Formula; System; Method; Remark; Smallest Ti-Ni spacing around the Ti solute [angstrom]; Smallest Ti-Al spacing around the Ti solute [angstrom]; Smallest Ti-Ta spacing around the Ti solute [angstrom]; Hirshfeld magnetic moment on the Ti solute atom [Bohr magnetons]; Voronoi cell volume of the Ti solute [Å^3]
Ti replacing Ni at the coincidence heterointerface of NiAl(110) and the Ta-terminated (0001) face of WC-prototype TaN; most stable site, one solute atom per 1.51 nm², matched at 13:20 surface cells, rotated by 16.1°, TaN strained by 1.5% and -0.6%; DFT (r2SCAN); an idealized interface, with no sites tried inside the TaN; 2.55; 2.63; 2.74; 0.00; 14.3